First-principles data

Q: What does DFT-r2SCAN give for a substitutional W impurity at the Ti site (W_Ti) in D022 TiAl₃ (1 in 9)?
A: The density of states within about 0.4 eV of the Fermi level is 0.373 states/eV per atom.

Task: estimate the DFT-PBEsol result for a neutral In-on-Te antisite (site 2 of 3) in Ba2InTe4 [P21/m] (28-atom cell) (remark: doubtful).
Answer: density of states within about 0.4 eV of the Fermi level 0.197 states/eV per atom

Q: What does DFT-r2SCAN give for a neutral H interstitial defect (Hᵢ) in La₄AsTe₇ [P4̄m2, No. 115] (24-atom cell)?
A: The density of states within about 0.4 eV of the Fermi level is 0.232 states/eV per atom.

Q: What does HSE06+D3(BJ) give for Zr₃TiTe₈ [R3̄m, No. 166] (remark: doubtful)?
A: The density of states within about 0.4 eV of the Fermi level is 0.187 states/eV per atom.

Q: What does r²SCAN+SOC give for Hg substituting for Ga in HfTi2Ga2 [P4/mbm] (25% Hg)?
A: The density of states within about 0.4 eV of the Fermi level is 0.974 states/eV per atom.

Q: What does SOGGA11 give for YCu6Ge2 [P4/mmm]?
A: The density of states within about 0.4 eV of the Fermi level is 0.330 states/eV per atom.

Q: What does DFT-PBEsol give for Ca₂Pt₃ZnSi₄ [P4̄m2, No. 115]?
A: The density of states within about 0.4 eV of the Fermi level is 0.382 states/eV per atom.

Task: estimate the DFT-r2SCAN result for VHf₂NbC₄ [P1̄, No. 2].
Answer: density of states within about 0.4 eV of the Fermi level 0.372 states/eV per atom

Task: estimate the DFT (LDA) result for a neutral Ti-on-Zn antisite defect (Ti_Zn) (next to 4 Ni and 8 Zn) in Ti₂NiZn₅ [I4/mmm, No. 139] (32-atom cell).
Answer: density of states within about 0.4 eV of the Fermi level 0.667 states/eV per atom

Q: What does DFT-r2SCAN give for a neutral vacancy on the Au sublattice (V_Au) (3-fold site) in Au₄InP₁₀ [R3m, No. 160] (30-atom cell)?
A: The density of states within about 0.4 eV of the Fermi level is 0.294 states/eV per atom.

Q: What does DFT-r2SCAN give for a neutral Sn interstitial in Ba2AgZn3Sn4 [P-4m2] (30-atom cell)?
A: The density of states within about 0.4 eV of the Fermi level is 0.265 states/eV per atom.

Task: estimate the DFT-r2SCAN result for Sb substituting for Ge in Cu2HgGeSe3Te [Cm] (1 in 4).
Answer: density of states within about 0.4 eV of the Fermi level 0.162 states/eV per atom

Task: estimate the DFT-r2SCAN result for Mo₄NiCuAl₁₀ [Pmmm, No. 47].
Answer: density of states within about 0.4 eV of the Fermi level 0.423 states/eV per atom

Task: estimate the DFT-PBEsol result for a substitutional Sb impurity at the Se site (Sb_Se) in Bi₃SeS₃ [P2₁/m, No. 11] (1 in 4).
Answer: density of states within about 0.4 eV of the Fermi level 0.298 states/eV per atom

Task: estimate the DFT-r2SCAN result for BaAg12 [C2/m] (remark: doubtful).
Answer: density of states within about 0.4 eV of the Fermi level 0.264 states/eV per atom

Task: estimate the r²SCAN+D3(BJ) result for Pd₅Zn₆ [C2/m, No. 12].
Answer: density of states within about 0.4 eV of the Fermi level 0.292 states/eV per atom

Task: estimate the DFT-PBEsol result for a neutral vacancy on the S sublattice (V_S) (site 4 of 4) in Bi₅S₇ [C2/m, No. 12] (36-atom cell).
Answer: density of states within about 0.4 eV of the Fermi level 0.114 states/eV per atom

Task: estimate the HISS result for a substitutional Cd impurity at the Ti site (Cd_Ti) (next to 9 Pd and 5 Ti) in Ti₃Pd₅ [P4/mmm, No. 123] (8.33% Cd).
Answer: density of states within about 0.4 eV of the Fermi level 0.402 states/eV per atom

Task: estimate the HISS result for NbMo₃C₄ [Fmm2, No. 42].
Answer: density of states within about 0.4 eV of the Fermi level 0.300 states/eV per atom

Task: estimate the MS0 result for a neutral B interstitial defect (Bᵢ) in LaAu₄Sb [F4̄3m, No. 216] (24-atom cell).
Answer: density of states within about 0.4 eV of the Fermi level 0.375 states/eV per atom

Q: What does DFT-r2SCAN give for Au substituting for Pd in PdCuIn4 [I422] (12.5% Au)?
A: The density of states within about 0.4 eV of the Fermi level is 0.386 states/eV per atom.

Q: What does r²SCAN+D3(BJ) give for a neutral Zn-on-Sc antisite defect (Zn_Sc) (next to 4 Al, 3 Pd and 1 Zn) in Sc₄PdZnAl₂ [R3̄m, No. 166] (32-atom cell)?
A: The density of states within about 0.4 eV of the Fermi level is 0.558 states/eV per atom.

Task: estimate the DFT-PBEsol result for a substitutional W impurity at the Ta site (W_Ta) in TiTa₂Mo [Immm, No. 71] (1 in 18).
Answer: density of states within about 0.4 eV of the Fermi level 1.130 states/eV per atom

Q: What does DFT-r2SCAN give for a neutral Sn-on-Fe antisite in Sc2FeSiSn [C2/m] (30-atom cell)?
A: The density of states within about 0.4 eV of the Fermi level is 0.603 states/eV per atom.

Q: What does DFT-PBEsol give for a substitutional Fe impurity at the Mn site (Fe_Mn) in beta-MnO₂ (1 in 8)?
A: The density of states within about 0.4 eV of the Fermi level is 0.332 states/eV per atom, the spin polarisation near the Fermi level is 17.26 %, the net spin moment of the cell is 0.754 μB and the largest spin moment on one atom is 2.129 μB.

Task: estimate the rVV10 result for 4Hb-TaS2 [P63/mmc].
Answer: density of states within about 0.4 eV of the Fermi level 0.542 states/eV per atom

Q: What does DFT-HSE06 give for a substitutional Ir impurity at the Co site (Ir_Co) (next to 6 Sc and 3 Zn) in ScCoZn [P31m, No. 157] (1 in 9)?
A: The density of states within about 0.4 eV of the Fermi level is 0.532 states/eV per atom.

Task: estimate the r²SCAN+SOC result for a neutral vacancy on the Pt sublattice (V_Pt) (next to 2 Pt, 8 Si and 4 W) in TiWPt₂Si₄ [P4/mmm, No. 123] (32-atom cell).
Answer: density of states within about 0.4 eV of the Fermi level 0.477 states/eV per atom

Q: What does DFT (LDA) give for a substitutional As impurity at the N site (As_N) (site 2 of 2) in MgSc₃N [P1, No. 1] (1 in 6)?
A: The density of states within about 0.4 eV of the Fermi level is 0.998 states/eV per atom.

Q: What does N12 give for antiperovskite InCo₃N?
A: The density of states within about 0.4 eV of the Fermi level is 0.815 states/eV per atom, the spin polarisation near the Fermi level is -38.18 % and the largest spin moment on one atom is 0.845 μB.

Task: estimate the BEEF-vdW result for ZnAs₄ [P2₁/c, No. 14] (remark: doubtful: this method may have relaxed the cell to another structure than the given one).
Answer: density of states within about 0.4 eV of the Fermi level 0.088 states/eV per atom

Task: estimate the optPBE-vdW result for a substitutional In impurity at the Ag site (In_Ag) in PtAg₃ [Pm3̄m, No. 221] (1 in 24).
Answer: density of states within about 0.4 eV of the Fermi level 0.262 states/eV per atom